First-principles data

According to r²SCAN+rVV10, Sb2TeSe2 (space group Pnma, No. 62) has a bulk modulus B0 of 28 GPa.
According to r2SCAN meta-GGA, Fe8Mn3Si5 (space group Pm-3m, No. 221) has a bulk modulus B0 of 236 GPa.
At the r2SCAN meta-GGA level, sigma-AlTa2 (space group P42/mnm, No. 136) shows a bulk modulus B0 of 185 GPa.
According to r²SCAN+rVV10, Cs2BiHgBr6 (space group Fm-3m) has a bulk modulus B0 of 24 GPa.
According to r²SCAN+rVV10, BaSnP2O8 (space group C2/m, No. 12) has a bulk modulus B0 of 70 GPa.
At the DFT (PBEsol) level, ordered Hf0.2Zr0.8N (space group I4/m, No. 87) shows a bulk modulus B0 of 273 GPa.
According to DFT (PBEsol), TaSc3N4 (space group Cmmm, No. 65) has a bulk modulus B0 of 250 GPa.
According to r2SCAN meta-GGA, Sc3PbN2 (space group P63/mmc, No. 194) has a bulk modulus B0 of 131 GPa.
At the r²SCAN+U level, Fe3YBa2O8 (space group P4/mmm, No. 123) shows a bulk modulus B0 of 144 GPa.
According to r²SCAN+rVV10, Hf3AlC2 MAX phase (space group P63/mmc) has a bulk modulus B0 of 167 GPa.
According to DFT (PBEsol), PtGe2 (space group Pnnm) has a bulk modulus B0 of 132 GPa.
At the r2SCAN meta-GGA level, TaCu2RbSe4 (space group Ama2, No. 40) shows a bulk modulus B0 of 22 GPa.
According to DFT (PBEsol), Ag2SrLi2 (space group P4/mmm, No. 123) has a bulk modulus B0 of 32 GPa.
At the r2SCAN meta-GGA level, La2Fe2Se5 (space group Cmc21) shows a bulk modulus B0 of 67 GPa.
According to r²SCAN+rVV10, CrSr5N5 (space group C2/m, No. 12) has a bulk modulus B0 of 50 GPa.
At the r2SCAN meta-GGA level, fluorite CdF2 (space group Fm-3m, No. 225) shows a bulk modulus B0 of 113 GPa. Measurements on it find a bulk modulus of 106 GPa.